First-principles data

Q: What does PBEsol on r2SCAN+rVV10 geometries give for a shorted capacitor of wurtzite GaN (0001) between LaO-ended LaNiO3(001) electrodes (8 cation planes thick, cubic perovskite LaNiO3 strained to fit the film, single domain) (remark: the same calculation in r2SCAN+rVV10 missed its lab check; an electrode reconstructed; an interface reacted; includes any change in the interface's bonding)?
A: The change in the electron barrier on polarization switching (pointing away from the electrode minus toward it) is 0.89 eV.